First-principles data

With harmonic transition-state theory on RPBE//rev-vdW-DF2, we obtain for COH(a) → CO(a) + H(a) on the Si-terminated (111) face of CoSi₂ a log10 k_f(200 °C) in s⁻¹ of 8.2, a log10 k_f(300 °C) in s⁻¹ of 9.0, a log10 k_f(400 °C) in s⁻¹ of 9.6 and a log10(k_rev/s⁻¹) at 300 °C, per site at unit coverages of -5.1.

With harmonic transition-state theory on rev-vdW-DF2, we obtain for the reaction Al(Me-amd)(CH3)2* → Al(CH3)2* + Me-amd* on Al/Rh-terminated RhAl(110) (Me-amd: N,N'-dimethylacetamidinate) (remark: this method missed its lab check on barriers; only an estimate, as no saddle converged) a log10 k_f(200 °C) in s⁻¹ of 11.8, a log10 k_f(300 °C) in s⁻¹ of 12.0, a log10 k_f(400 °C) in s⁻¹ of 12.2, a log10(k_rev/s⁻¹) at 300 °C, per site at unit coverages of 11.4 and a log10 of the probability of reaction per surface impingement from the gas at 300 °C of 0.0.

With harmonic transition-state theory on RPBE//rev-vdW-DF2, we obtain for AlH₃Cl* → AlH₂Cl* + H* on W(110) a log10 k_f(200 °C) in s⁻¹ of 12.8, a log10 k_f(300 °C) in s⁻¹ of 12.9, a log10 k_f(400 °C) in s⁻¹ of 12.9 and a log10(k_rev/s⁻¹) at 300 °C, per site at unit coverages of 10.4.

With harmonic transition-state theory on optB88-vdW//rev-vdW-DF2, we obtain for the reaction Ru(dmbd)(CO)* → Ru(CO)* + dmbd* on Ru(10-11) (dmbd: 2,3-dimethylbutadiene) (remark: the same calculation in rev-vdW-DF2 missed its lab check on barriers; close to its periodic image, so may depend on the cell's size; a much lower path may exist; no saddle, and the path may rise further) a log10 k_f(200 °C) in s⁻¹ of 2.9, a log10 k_f(300 °C) in s⁻¹ of 4.7, a log10 k_f(400 °C) in s⁻¹ of 5.9 and a log10(k_rev/s⁻¹) at 300 °C, per site at unit coverages of 3.8.

Calculations on the reaction MoO2(CH3C(O)CHC(CH2)O)(acac)* → MoO2(acac)* + CH3C(O)CHC(CH2)O* on Mo(111) (acac: acetylacetonate) with harmonic transition-state theory on optB88-vdW//rev-vdW-DF2 (remark: the same calculation in rev-vdW-DF2 missed its lab check on barriers) yield a log10 k_f(200 °C) in s⁻¹ of 7.9, a log10 k_f(300 °C) in s⁻¹ of 8.9, a log10 k_f(400 °C) in s⁻¹ of 9.6 and a log10(k_rev/s⁻¹) at 300 °C, per site at unit coverages of 5.4.

With harmonic transition-state theory on r2SCAN+rVV10//rev-vdW-DF2, we obtain for the reaction cyclo[C(CHC)CCHCHCH]* + O* → cyclo[C(CHC)CCCHCH]* + OH* on Rh(211) (remark: the same calculation in rev-vdW-DF2 missed its lab check on barriers; the slab's lower magnetic state isn't used) a base-10 logarithm of the per-site forward rate constant in s⁻¹ at 200 °C and unit coverages of -2.1, a base-10 logarithm of the per-site forward rate constant in s⁻¹ at 300 °C and unit coverages of 0.5, a base-10 logarithm of the per-site forward rate constant in s⁻¹ at 400 °C and unit coverages of 2.3 and a log10(k_rev/s⁻¹) at 300 °C, per site at unit coverages of -0.1.

Calculations on the reaction AlCpI2* → AlI2* + (Cp)* on Al-terminated Al3Ti(110) with harmonic transition-state theory on r2SCAN+rVV10//rev-vdW-DF2 (remark: the same calculation in rev-vdW-DF2 missed its lab check on barriers) yield a log10 k_f(200 °C) in s⁻¹ of 7.7, a log10 k_f(300 °C) in s⁻¹ of 8.6, a log10 k_f(400 °C) in s⁻¹ of 9.2, a log10(k_rev/s⁻¹) at 300 °C, per site at unit coverages of 9.2 and a log10 of the probability of reaction per surface impingement from the gas at 300 °C of 0.0.

Calculations on the reaction Ir(EtCp)(chd)* + O* → Ir(chd)* + cyclo[C(CH2CH3)(O)CHCHCHCH]* on Ir(111) (chd: 1,3-cyclohexadiene) with harmonic transition-state theory on RPBE//rev-vdW-DF2 (remark: the path may rise further; only an estimate, as no saddle converged) yield a base-10 logarithm of the per-site forward rate constant in s⁻¹ at 200 °C and unit coverages of 2.8, a base-10 logarithm of the per-site forward rate constant in s⁻¹ at 300 °C and unit coverages of 4.6, a base-10 logarithm of the per-site forward rate constant in s⁻¹ at 400 °C and unit coverages of 5.9 and a log10(k_rev/s⁻¹) at 300 °C, per site at unit coverages of -12.6.

With harmonic transition-state theory on r2SCAN+rVV10//rev-vdW-DF2, we obtain for decomposition of surface-bound CCCC to surface CCC and a C adatom on Si-terminated tetragonal WSi₂(112) (remark: the same calculation in rev-vdW-DF2 missed its lab check on barriers; the surface itself rearranges; the barrier may be too low, as DFT didn't follow the whole path; the barrier may be far too high, as the path may not begin at the reactant's lowest pose) a log10 k_f(200 °C) in s⁻¹ of -1.9, a log10 k_f(300 °C) in s⁻¹ of 0.9, a log10 k_f(400 °C) in s⁻¹ of 2.9 and a log10(k_rev/s⁻¹) at 300 °C, per site at unit coverages of 1.1.

Calculations on the TaCl₅* + AlCl₂* → TaCl₄* + AlCl₃* step on the (110) surface of Al₃Ta with Al termination with harmonic transition-state theory on rev-vdW-DF2 (remark: this method missed its lab check on barriers) yield a base-10 logarithm of the per-site forward rate constant in s⁻¹ at 200 °C and unit coverages of 11.0, a base-10 logarithm of the per-site forward rate constant in s⁻¹ at 300 °C and unit coverages of 11.2 and a base-10 logarithm of the per-site forward rate constant in s⁻¹ at 400 °C and unit coverages of 11.3.

Calculations on the reaction SiH3CH3* → CH3* + SiH3* on Ni-terminated δ-Ni2Si(100) (axes b < a < c) with harmonic transition-state theory on RPBE//rev-vdW-DF2 (remark: it probably has a faster way to split; an earlier saddle may be higher) yield a log10 k_f(200 °C) in s⁻¹ of 1.2, a log10 k_f(300 °C) in s⁻¹ of 3.2, a log10 k_f(400 °C) in s⁻¹ of 4.6, a log10(k_rev/s⁻¹) at 300 °C, per site at unit coverages of 5.4 and a log10 of the probability of reaction per surface impingement from the gas at 300 °C of -4.3.

Calculations on SiH₃OCH(CH₃)₂* → CH₃CH(CH₃)O* + SiH₃* on Si-terminated C54-TiSi₂(111) with harmonic transition-state theory on optB88-vdW//rev-vdW-DF2 (remark: the same calculation in rev-vdW-DF2 missed its lab check on barriers; a lower path, on which other bonds change too, may exist; the barrier may be too low, as DFT didn't follow the whole path; DFT didn't follow the whole path) yield a log10 k_f(200 °C) in s⁻¹ of 3.5, a log10 k_f(300 °C) in s⁻¹ of 4.8, a log10 k_f(400 °C) in s⁻¹ of 5.8, a log10(k_rev/s⁻¹) at 300 °C, per site at unit coverages of 3.7 and a log10 of the probability of reaction per surface impingement from the gas at 300 °C of -6.7.

With harmonic transition-state theory on optB88-vdW//rev-vdW-DF2, we obtain for the reaction MoOCl4* + Si* → MoOCl3* + SiCl* on Si-terminated tetragonal MoSi2(112) precovered with 16.9 Si per nm² (1.24 nm² cell) (remark: the same calculation in rev-vdW-DF2 missed its lab check on clean surfaces' barriers; the surface itself rearranges; the layer rearranges into a lower form than its reference; the layer has a lower arrangement that the search missed; the barrier may be too high, as the path starts above the reactants' lowest state; the barrier may be too low, as DFT didn't follow the whole path; DFT didn't follow the whole path; may be too fast, as any rise to the separated fragments isn't counted) a base-10 logarithm of the per-site forward rate constant in s⁻¹ at 200 °C and unit coverages of 0.3, a base-10 logarithm of the per-site forward rate constant in s⁻¹ at 300 °C and unit coverages of 2.5 and a base-10 logarithm of the per-site forward rate constant in s⁻¹ at 400 °C and unit coverages of 4.0.

With harmonic transition-state theory on rev-vdW-DF2, we obtain for the reaction SiN(C(CH3)(NCH(CH3)2))(CH(CH3)2)* → iPr-amd* + Si* on Cu(111) (iPr-amd: N,N'-diisopropylacetamidinate) (remark: this method missed its lab check on barriers) a log10 k_f(200 °C) in s⁻¹ of 4.0, a log10 k_f(300 °C) in s⁻¹ of 5.5, a log10 k_f(400 °C) in s⁻¹ of 6.5 and a log10(k_rev/s⁻¹) at 300 °C, per site at unit coverages of 10.9.

With harmonic transition-state theory on optB88-vdW//rev-vdW-DF2, we obtain for the reaction CN* → C* + N* on Al-terminated γ-TiAl(110) (remark: the same calculation in rev-vdW-DF2 missed its lab check on barriers) a log10 k_f(200 °C) in s⁻¹ of 5.0, a log10 k_f(300 °C) in s⁻¹ of 6.3, a log10 k_f(400 °C) in s⁻¹ of 7.3 and a log10(k_rev/s⁻¹) at 300 °C, per site at unit coverages of -5.7.

With harmonic transition-state theory on optB88-vdW//rev-vdW-DF2, we obtain for AlH(CH₃)F(a) → AlH(CH₃)(a) + F(a) on the Al-terminated (100) face of RuAl (remark: the same calculation in rev-vdW-DF2 missed its lab check on barriers) a log10 k_f(200 °C) in s⁻¹ of 2.5, a log10 k_f(300 °C) in s⁻¹ of 4.4, a log10 k_f(400 °C) in s⁻¹ of 5.8, a log10(k_rev/s⁻¹) at 300 °C, per site at unit coverages of 10.1 and a log10 of the probability of reaction per surface impingement from the gas at 300 °C of 0.0.

With harmonic transition-state theory on RPBE//rev-vdW-DF2, we obtain for the conversion of adsorbed CH₂CN and adsorbed oxygen into adsorbed CHCN and adsorbed OH on Ni(111) a base-10 logarithm of the per-site forward rate constant in s⁻¹ at 200 °C and unit coverages of -0.8, a base-10 logarithm of the per-site forward rate constant in s⁻¹ at 300 °C and unit coverages of 1.5, a base-10 logarithm of the per-site forward rate constant in s⁻¹ at 400 °C and unit coverages of 3.2 and a log10(k_rev/s⁻¹) at 300 °C, per site at unit coverages of 5.0.

Calculations on the reaction SiClI(a) → SiCl(a) + I(a) on RhSi(011) in the MnP structure with Si termination (axes b < a < c) with harmonic transition-state theory on RPBE//rev-vdW-DF2 yield a log10 k_f(200 °C) in s⁻¹ of 9.8, a log10 k_f(300 °C) in s⁻¹ of 10.3, a log10 k_f(400 °C) in s⁻¹ of 10.7 and a log10(k_rev/s⁻¹) at 300 °C, per site at unit coverages of 10.0.

Calculations on the reaction AlH3(N(CH3)3)* → AlH2(N(CH3)3)* + H* on Al-terminated θ-CuAl2(001) precovered with 1.1 acac per nm² (1.83 nm² cell, acac: acetylacetonate) with harmonic transition-state theory on rev-vdW-DF2 (remark: this method missed its lab check on clean surfaces' barriers; may be too fast, as any rise to the separated fragments isn't counted) yield a log10 k_f(200 °C) in s⁻¹ of 7.9, a log10 k_f(300 °C) in s⁻¹ of 8.9, a log10 k_f(400 °C) in s⁻¹ of 9.6 and a log10 of the reactive sticking probability at 300 °C, assuming no blocking by the layer of 0.0.

With harmonic transition-state theory on optB88-vdW//rev-vdW-DF2, we obtain for CH₂CH* → CH₂C* + H* on Al/Ni-terminated NiAl(110) (remark: the same calculation in rev-vdW-DF2 missed its lab check on barriers) a log10 k_f(200 °C) in s⁻¹ of 8.3, a log10 k_f(300 °C) in s⁻¹ of 9.2, a log10 k_f(400 °C) in s⁻¹ of 9.8 and a log10(k_rev/s⁻¹) at 300 °C, per site at unit coverages of 8.2.

Calculations on the reaction TaI5* → TaI4* + I* on Si-terminated TaSi2(10-12) with harmonic transition-state theory on RPBE//rev-vdW-DF2 (remark: the saddle has no imaginary mode on a rigid slab; the saddle is mainly another motion than the bond's breaking; further bonds break past the saddle) yield a log10 k_f(200 °C) in s⁻¹ of 11.3, a log10 k_f(300 °C) in s⁻¹ of 11.5, a log10 k_f(400 °C) in s⁻¹ of 11.7 and a log10 of the probability of reaction per surface impingement from the gas at 300 °C of -0.4.

Calculations on Co(PF₃)₂(ads) → Co(PF₃)(ads) + PF₃(ads) on Co(0001) with harmonic transition-state theory on RPBE//rev-vdW-DF2 (remark: a bond is so stretched that an adsorbate may be little more than its pieces; a ligand is bound by another atom than usual; the saddle is mainly another motion than the bond's breaking; further bonds break past the saddle) yield a log10 k_f(200 °C) in s⁻¹ of 11.1, a log10 k_f(300 °C) in s⁻¹ of 11.4, a log10 k_f(400 °C) in s⁻¹ of 11.6 and a log10(k_rev/s⁻¹) at 300 °C, per site at unit coverages of 8.5.

With harmonic transition-state theory on rev-vdW-DF2, we obtain for the reaction Ti(N(CH3)2)2N* → Ti(N(CH3)2)2* + N* on N/Ti-terminated TiN(100) (remark: this method missed its lab check on barriers; the program warned about an electronic state) a log10 k_f(200 °C) in s⁻¹ of -19.4, a log10 k_f(300 °C) in s⁻¹ of -13.7, a log10 k_f(400 °C) in s⁻¹ of -9.7 and a log10(k_rev/s⁻¹) at 300 °C, per site at unit coverages of 10.8.

Calculations on the reaction MoH(NH2)Cp2* + H* → Mo(NH2)Cp2* + H2* on Mo/N-terminated β-Mo2N(001) with harmonic transition-state theory on optB88-vdW//rev-vdW-DF2 (remark: the same calculation in rev-vdW-DF2 missed its lab check on barriers; further bonds break past the saddle) yield a base-10 logarithm of the per-site forward rate constant in s⁻¹ at 200 °C and unit coverages of 0.7, a base-10 logarithm of the per-site forward rate constant in s⁻¹ at 300 °C and unit coverages of 3.0, a base-10 logarithm of the per-site forward rate constant in s⁻¹ at 400 °C and unit coverages of 4.6 and a log10(k_rev/s⁻¹) at 300 °C, per site at unit coverages of 7.1.

With harmonic transition-state theory on r2SCAN+rVV10//rev-vdW-DF2, we obtain for Co–CH₃CH(CH₂)NC(CH₃)NCH(CH₃)CH₃ bond cleavage, Co(CH₃CH(CH₂)NC(CH₃)NCH(CH₃)CH₃)* → Co* + CH₃CH(CH₂)NC(CH₃)NCH(CH₃)CH₃*, on Co/Si-terminated CoSi (100) (remark: the same calculation in rev-vdW-DF2 missed its lab check on barriers; the energy of spin polarization is rev-vdW-DF2's; DFT didn't follow the whole path; the slab's lower magnetic state isn't used) a log10 k_f(200 °C) in s⁻¹ of 0.4, a log10 k_f(300 °C) in s⁻¹ of 2.5, a log10 k_f(400 °C) in s⁻¹ of 4.0 and a log10(k_rev/s⁻¹) at 300 °C, per site at unit coverages of 7.6.